amorphous 3:1:1 indium-gallium-zinc oxide, O atom (bonded to 2 In, 1 Ga and 1 Zn; 2.45 Å from the defect) at interstitial H (charge +1; as a hydroxyl; nearest metals Ga at 2.6 Å, In at 2.6 Å, In at 2.6 Å, In at 3.0 Å and Zn at 3.2 Å) / r²SCAN (remark: such values missed their lab check; a learned potential made the glass) / nuclear quadrupole coupling constant C_Q of ¹⁷O: 3.07 MHz / electric field gradient asymmetry parameter: 0.66
AlMe2Cl adsorbed on fluorinated anatase TiO2(101), with 5.2 terminal F and 5.2 bridging F per nm², molecular adsorbate, areal density 0.86 nm⁻² / RPBE-D3//r²SCAN+rVV10 (remark: not checked against measurements; a bond of the surface opens) / binding energy relative to ½ (Me2AlCl)2 in the gas phase (negative = more stable than the free molecule): 0.04 eV
CO* → C* + O* on O-precovered Rh(211) (7.5 O/nm²), slab area 1.07 × 10⁻¹⁴ cm² per cell / harmonic transition-state theory on RPBE//rev-vdW-DF2 (remark: the layer rearranges into a higher form than its reference, and a lower one may exist; the barrier may be too low, as DFT didn't follow the whole path) / lg(k_fwd/s⁻¹) at 200 °C: -21.7 / lg(k_fwd/s⁻¹) at 300 °C: -15.9 / lg(k_fwd/s⁻¹) at 400 °C: -11.8 / log₁₀(k_−1/s⁻¹), reverse step, per site with θ = 1 for each reacting adsorbate, T = 300 °C: -1.5 / common logarithm of the reaction probability per surface collision from the gas phase at 300 °C, layer blocking not included: -21.7
bare Ru(0001), dicarbonyl(cyclopentadienyl)(ethyl)ruthenium adsorbed, 1.01 nm² cell, gas at 10 Pa / transition-state theory on r²SCAN+rVV10 / log10 of the fractional coverage of physisorbed or chemisorbed intact molecules in equilibrium with the gas at 250 °C, not counting reactions: 0.0
unsupported 6-cation-layer (100) slab cleaved from ferroelectric o-ZrO2 (Pca21), polar axis [001], bare (1×2) slab, 2 Y on Zr sites and 1 oxygen vacancy per 51 Å², dopants in the 2nd cation layer / LDA on r²SCAN+rVV10 geometries (remark: the same calculation in r2SCAN+rVV10 missed its lab check; the doped film is only metastable; the doped film is only metastable with the dopants in the middle) / segregation energy relative to the middle of the film (negative = favorable): -0.158 eV per Y
(111) surface of iridium with 25% of its fcc hollows occupied by oxygen in a 2×2 superstructure, C atom (in C6H19N3Si; bonded to 3 H and N; one of 6 alike) of reacted SiH(NMe2)3 (rearranged), 0.98 nm⁻² coverage / PBEsol ΔSCF on r²SCAN+rVV10 geometries (remark: not checked against measurements; other products may be lower) / E_B(C 1s) + Φ(adsorbate-free surface) − E_B(C 1s, C bonded to 3 H and N in gas-phase SiH(NMe2)3): 0.17 eV
Cu2O(100) with 5.6 bridging OH per nm² (a model of copper's native oxide), MoCl5 adsorbed on a full inhibitor layer of acetic acid (bound by AcOH + OH* → C2H3O2* + H2O; 5.6 per nm²), 1.43 nm² cell / transition-state theory on r²SCAN+rVV10 (remark: not checked against measurements; its electronic state is in doubt; with estimated vibrations) / Arrhenius E_des for intact molecular desorption at 400 °C: 0.94 eV / log10 of the pre-exponential factor for molecular desorption in s⁻¹ at 400 °C: 16.7 / log10 of the molecular desorption rate constant in s⁻¹ at 250 °C: 7.7 / log10 of the molecular desorption rate constant in s⁻¹ at 400 °C: 9.7 / log10 of the molecular desorption rate constant in s⁻¹ at 550 °C: 11.0
adsorbate-free Mo (110) facet, C atom (bonded to 3 H and C; one of 2 alike) of intact adsorbed tricarbonyl(2,3-dimethylbutadiene)ruthenium, 0.89 nm⁻² coverage / r²SCAN ΔSCF on r²SCAN+rVV10 geometries (remark: not checked against measurements; at best metastable, as a reacted form is lower) / initial-state part of the C 1s shift (relative to C bonded to 3 H and C in gaseous Ru(dmbd)(CO)3, after adding the adsorbate-free surface's work function): 0.29 eV
AlN [P6_3mc, #186], (10-10) cleavage through a layer of interstitial H, hexagonal wurtzite, hydrogen sheet concentration 1.62 atoms per nm² or 1 for every 4 primitive 2D cells, uncharged cell, split between atomic planes spaced 1.79 Å, each surface exposing both Al and N / r²SCAN / unrelaxed cleavage energy at full separation: 5.712 J/m2
amorphous Ta2O5 with 4.7 OH/nm², reaction C5H13O3Si* + H2O → C5H14O3Si + OH* at a full inhibitor layer of trimethoxy(propyl)silane (bound by Si(nPr)(OMe)3 + H* → SiC5H13O2* + CH4O; 1.6 per nm²), 1.27 nm² slab cell, gas phase at 10 Pa / transition-state theory on rev-vdW-DF2//r²SCAN+rVV10 (remark: r2SCAN+rVV10 missed its lab check on layers' densities and losses; one patch of a glass that a learned potential made; the slab has a lower form) / Arrhenius activation energy referenced to the adsorbed state at 250 °C: 1.00 eV / log10 of the first-order rate constant for reaction of the adsorbed species, in s⁻¹, at 250 °C: 2.2 / log10 k_r (reverse reaction, k_r in s⁻¹) at 250 °C: 5.5 / Arrhenius activation energy for desorption of the gaseous product at 250 °C: 1.31 eV / log10 of the desorption rate constant of the gaseous product in s⁻¹ at 250 °C: 7.5 / log10 of the reactive sticking coefficient at 250 °C: -9.5
amorphous SiO2 with 4.1 OH/nm², reaction [CH3O3S]* + HfCl4 → Cl* + [CH3O3S]HfCl3 at a full inhibitor layer of methanesulfonic acid (bound by MeSO3H + OH* → CH3SO3* + H2O; 3.4 per nm²), less one molecule per cell,, 1.45 nm² of surface per supercell / HSE06-D3(BJ)//r²SCAN+rVV10 (remark: not checked against measurements; one patch of a glass that a learned potential made; the separated products may be too high; the slab has a lower form) / overall reaction energy, separated reactants to separated products: 0.32 eV
dissociative ionization of gaseous WCl(OH) by electron impact to give WCl + OH⁺ + 2 e⁻ / PBE0-D3(BJ)//ωB97X-D3(BJ) (remark: not checked against measurements; a ground state's spin is unsure) / thermochemical threshold at 0 K: 17.69 eV